Q: What does HSE06-D3(BJ)//r2SCAN+rVV10 with a ωB97M-V cluster correction give for the etch step (*Ge)SiI3 + HF(g) → *GeH + SiI3F(g) (HF breaking the last Si-Ge back bond) on Ge(111), with one H on each top Ge atom (1.25 nm² cell) (remark: not checked against measurements)?
A: The adsorption energy E_ads before reaction (negative = exothermic) is -0.19 eV, the E(separated products) − E(separated reactants) is -0.38 eV, the reaction energy before product desorption (relative to isolated reactants) is -0.87 eV and the energy required to desorb the volatile reaction product is 0.49 eV.

Q: What does r2SCAN+rVV10 give for the ligand transfer F* + AlCl2(CH3) → Cl* + AlFCl(CH3), which hands Cl to a top Al atom (originally bonded to 4 F and 2 O) on glassy AlOF (surface area of 1.39 nm² per cell) (remark: not checked against measurements; one site of one small amorphous model; the starting site has a lower form)?
A: The E_ads before reaction (negative = bound) is -1.74 eV, the E_rxn, isolated reactants to isolated products is 0.09 eV, the ΔE from separated reactants to adsorbed products, prior to desorption is -1.49 eV and the reaction energy of the product desorption step is 1.58 eV.

Q: What does r2SCAN+rVV10 give for the etch step XeF2(g) → F (on 1 Ga) + XeF (near the surface, with no covalent bond to it) (XeF2 breaking its Xe-F bond) on bare GaP(110) (1.25 nm² cell) (remark: not checked against measurements)?
A: The E_ads before reaction (negative = bound) is -0.73 eV and the reaction energy relative to the separated reactants is -1.28 eV.

Q: What does r2SCAN+rVV10 give for the reaction Ti(NMe2)4 → Ti(NMe2)3* + NMe2* (dissociative adsorption) on bare InP(110) (1.47 nm² cell) (remark: not checked against measurements)?
A: The E_ads before reaction (negative = bound) is -1.63 eV, the reaction energy from separated reactants to product is -1.10 eV and the best-site reaction energy, separated reactants to product (best of the sites found) is -1.16 eV.

Q: What does RPBE//r2SCAN+rVV10 give for the reaction Zr(NMe2)4 → Zr(NMe2)3* + NMe2* (dissociative adsorption) on bare wurtzite ZnO(10-10) (1.34 nm² cell) (remark: not checked against measurements)?
A: The E_ads before reaction (negative = bound) is -0.52 eV, the reaction energy from separated reactants to product is -0.71 eV and the best-site reaction energy, separated reactants to product (best of the sites found) is -1.23 eV.

Task: estimate the HSE06-D3(BJ)//r2SCAN+rVV10 result for the reaction O-ZnMe* + H2O → O-Zn(OH)* + CH4 (co-reactant's ligand exchange; following O-H* + ZnMe2 → O-ZnMe* + CH4; the grafted Zn is bonded to one O and one OH of the surface) on hydroxylated rutile-phase SnO2(110) bearing 4.7 terminal and 4.7 bridging OH groups per nm² (A = 1.29 nm² per surface cell) (remark: not checked against measurements; sensitive to the slab's thickness).
Answer: E_ads before reaction (negative = bound) -0.84 eV and reaction energy ΔE, separated reactants → separated products, at the most favorable site found -0.41 eV

Task: estimate the rev-vdW-DF2//r2SCAN+rVV10 result for the reaction H2 → H* + H* (dissociative adsorption) on bare AlN(10-10) (0.93 nm² cell) (remark: not checked against measurements).
Answer: E_ads before reaction (negative = bound) -0.22 eV, reaction energy from separated reactants to product -1.25 eV and best-site reaction energy, separated reactants to product (best of the sites found) -1.56 eV

Task: estimate the HSE06-D3(BJ)//r2SCAN+rVV10 result for the ligand transfer F* + TiCl4 → Cl* + TiFCl3, which hands Cl to a top Al atom (originally bonded to 2 O and 2 F; already with 1 Cl in place of as many F) on fluorinated α-Al2O3(0001) with 10.2 F/nm² (surface area of 1.37 nm² per cell) (remark: not checked against measurements; the starting surface has a lower form).
Answer: E_ads before reaction (negative = bound) -0.92 eV and E_rxn, isolated reactants to isolated products 0.90 eV

Q: What does HSE06-D3(BJ)//r2SCAN+rVV10 with a ωB97M-V cluster correction give for the reaction O-H* + Ta(OEt)5 → O-Ta(OEt)4* + EtOH (first ligand exchange) on hydroxylated α-cristobalite SiO2(101) (single silanols, 4.9 OH/nm²) (in-plane supercell area of 1.63 nm²) (remark: not checked against measurements)?
A: The adsorption energy E_ads of the reactant (negative = exothermic) is -1.69 eV, the E(separated products) − E(separated reactants) is -1.05 eV, the reaction energy ΔEr before product desorption, referenced to the separated reactants is -2.19 eV and the energy cost of releasing the product molecule from the surface into the gas phase is 1.14 eV.

Task: estimate the r2SCAN+rVV10 result for the etch step Br2(g) → Br (on 1 Hf and 1 O) + Br (on 2 Hf), with the surface's Hf-O formed, and Hf-O parted (Br2 breaking its Br-Br bond) on bare m-HfO2(001) surface (surface area of 1.06 nm² per cell) (remark: not checked against measurements; the surface is metastable, as it has a lower form).
Answer: E_ads before reaction (negative = bound) -1.65 eV and reaction energy relative to the separated reactants -1.61 eV

Q: What does RPBE//r2SCAN+rVV10 give for the ligand transfer F* + SiCl3(CH3) → Cl* + SiFCl2(CH3), which hands Cl to a top Sc atom (originally bonded to 5 F) on ScF3(100) at its fivefold site (1.62 nm² cell) (remark: not checked against measurements)?
A: The E_ads before reaction (negative = bound) is 0.16 eV, the E_rxn, isolated reactants to isolated products is -0.12 eV, the ΔE from separated reactants to adsorbed products, prior to desorption is 0.32 eV and the reaction energy of the product desorption step is -0.45 eV.

Q: What does RPBE//r2SCAN+rVV10 give for the reaction SiH2(NHtBu)2 → SiH2(NHtBu)* + NHtBu* (dissociative adsorption) on bare Si(100)-p(2×2) with buckled dimers (in-plane supercell area of 1.18 nm²) (remark: not checked against measurements)?
A: The adsorption energy E_ads of the reactant (negative = exothermic) is 0.40 eV, the reaction energy ΔE (separated reactants → product) is -0.97 eV and the E_product − E_separated reactants at the lowest-energy site found is -1.01 eV.

Q: What does HSE06-D3(BJ)//r2SCAN+rVV10 give for the etch step Cl2(g) → Cl (on 1 O and 2 Zr) + Cl (on 1 Zr) (Cl2 breaking its Cl-Cl bond) on bare monoclinic ZrO2(001) (1.07 nm² cell) (remark: not checked against measurements; the surface is metastable, as it has a lower form)?
A: The adsorption energy E_ads before reaction (negative = exothermic) is -0.69 eV.

Q: What does r2SCAN+rVV10 give for the etch step (*GeH)(*Si)2Si(OH) + HF(g) → (*GeH)(*Si)2SiF + H2O(g) (HF replacing OH) on (100) surface of Si0.5Ge0.5 whose dimers each carry OH on silicon and H on germanium, on alternate sides of the row (1.22 nm² surface cell, reaction at Si breaking its 1.66 Å bond, initial-state bond distances 1.66 Å (O), 2.35 Å (Si), 2.36 Å (Si) and 2.47 Å (Ge)) (remark: not checked against measurements; one random arrangement of the alloy)?
A: The adsorption energy E_ads before reaction (negative = exothermic) is -0.70 eV, the E(separated products) − E(separated reactants) is -0.40 eV, the reaction energy before product desorption (relative to isolated reactants) is -0.86 eV and the energy required to desorb the volatile reaction product is 0.47 eV.

Task: estimate the ωB97M-V//r2SCAN+rVV10 result for the reaction O-Zr(C5H5)(NMe2)2* + H2O → O-Zr(C5H5)(NMe2)(OH)* + HNMe2 (co-reactant's ligand exchange; following O-H* + ZrCp(NMe2)3 → O-Zr(C5H5)(NMe2)2* + HNMe2; the grafted Zr is bonded to one O and one OH of the surface) on hydroxylated hexagonal La2O3(0001) surface with 10.0 OH/nm² (A = 1.20 nm² per surface cell) (remark: not checked against measurements).
Answer: E_ads before reaction (negative = bound) -0.78 eV, energy of reaction between isolated reactants and isolated products -0.93 eV, energy of the adsorbed products relative to the separated reactants, before desorption -1.14 eV and E_des (product) 0.22 eV

Q: What does HSE06-D3(BJ)//r2SCAN+rVV10 with a CCSD(T) cluster correction give for the reaction N-H* + SiMe4 → N-SiMe3* + CH4 (first ligand exchange) on β-phase Si3N4(0001) at coverages of 6.0 NH2 nm⁻² and 6.0 NH nm⁻² (in-plane supercell area of 1.50 nm²) (remark: not checked against measurements)?
A: The adsorption energy E_ads of the reactant (negative = exothermic) is -0.46 eV, the E(separated products) − E(separated reactants) is -1.11 eV, the reaction energy ΔEr before product desorption, referenced to the separated reactants is -1.26 eV and the energy cost of releasing the product molecule from the surface into the gas phase is 0.15 eV.

Task: estimate the RPBE//r2SCAN+rVV10 result for the etch step (*O)2Si(OH)2 + H2O(g) → (*O)Si(OH)3 + *OH (H2O breaking the Si-O back bond; once the site has reacted with 1 H2O) on Si2N2O (amorphous, surface groups per nm²: 1.7 NH2, 3.4 OH, 3.4 NH) (Si site with initial Si-O bond lengths of 1.60, 1.63, 1.63 and 1.63 Å, cleavage of the 1.60 Å bond, 1.18 nm² surface cell) (remark: not checked against measurements; one patch of a glass that a learned potential made; one site of one small amorphous model; the surface is metastable, as it has a lower form).
Answer: adsorption energy E_ads before reaction (negative = exothermic) -0.43 eV and energy change on forming the product from the separated reactants at the most favourable site identified -1.13 eV

Task: estimate the rev-vdW-DF2//r2SCAN+rVV10 result for the reaction N-H* + WF6 → N-WF5* + HF (first ligand exchange) on GaN(10-10) slab whose top Ga atoms each carry one NH2 and whose top N atoms each carry one H (in-plane supercell area of 0.99 nm²) (remark: not checked against measurements; includes a rearrangement of the surface; other bonds change too).
Answer: adsorption energy E_ads of the reactant (negative = exothermic) -1.27 eV

Task: estimate the rev-vdW-DF2//r2SCAN+rVV10 result for the reaction O-H* + TiCl4 → O-TiCl3* + HCl (first ligand exchange) on hydroxylated MgO(111) (bridging OH coverage 13.1 nm⁻²) (A = 0.91 nm² per surface cell) (remark: not checked against measurements).
Answer: E_ads before reaction (negative = bound) -1.17 eV, energy of reaction between isolated reactants and isolated products -1.48 eV, energy of the adsorbed products relative to the separated reactants, before desorption -1.90 eV and E_des (product) 0.43 eV

Q: What does HSE06-D3(BJ)//r2SCAN+rVV10 give for the reaction Al(CH3)3(g) + H* → Al(CH3)2* + CH4(g) (exchange with a surface group; the molecule's C atom bonds to the surface group's H atom, and the rest of the molecule stays on the surface) at a surface In atom on H/InN(0001) (H on 3 of every 4 surface atoms, 1.30 nm² slab cell) (remark: not checked against measurements; a carrier lies partly on the slab's underside)?
A: The E_ads before reaction (negative = bound) is -1.33 eV.

Q: What does r2SCAN+rVV10 give for the reaction Al(CH3)3(g) → Al(CH3)2* + CH3* (dissociative adsorption) at the two atoms of one dimer (bare As and bare As) on clean InAs(001)-β2(2×4) (the dimer is a top one, 2.96 nm² cell) (remark: not checked against measurements)?
A: The E_ads before reaction (negative = bound) is -1.02 eV, the reaction energy from separated reactants to product is -0.12 eV and the best-site reaction energy, separated reactants to product (best of the sites found) is -0.67 eV.

Q: What does HSE06-D3(BJ)//r2SCAN+rVV10 give for the ligand transfer F* + AlCl3 → Cl* + AlFCl2, which hands Cl to a top Hf atom (originally bonded to 6 F) on HfF4(100) (surface area of 1.52 nm² per cell) (remark: not checked against measurements)?
A: The E_ads before reaction (negative = bound) is -1.71 eV, the E_rxn, isolated reactants to isolated products is -0.01 eV, the ΔE from separated reactants to adsorbed products, prior to desorption is -1.90 eV and the reaction energy of the product desorption step is 1.90 eV.

Task: estimate the r2SCAN+rVV10 result for the etch step (*Si)3CF + F(g) → (*Si)2CF2 + *Si• (F• breaking the C-Si back bond, from the C side) on 4H-SiC(000-1) slab whose top C atoms each carry one F (surface area of 0.98 nm² per cell) (remark: not checked against measurements; on the hexagonally stacked one of this polytype's two terraces).
Answer: E_ads before reaction (negative = bound) -0.11 eV

Q: What does HSE06-D3(BJ)//r2SCAN+rVV10 give for the reaction O-H* + WF6 → O-WF5* + HF (first ligand exchange) on hydroxylated β-Ga2O3(010) surface (5.8 terminal OH nm⁻², 5.8 bridging OH nm⁻²) (A = 1.37 nm² per surface cell) (remark: not checked against measurements; a more strongly bound state lies off this path)?
A: The E_ads before reaction (negative = bound) is -1.02 eV.